First-principles data

[DFT-r2SCAN] Hf3TiNi4Ge4 (space group I-42m): magnetization M = 0.00 μB per atom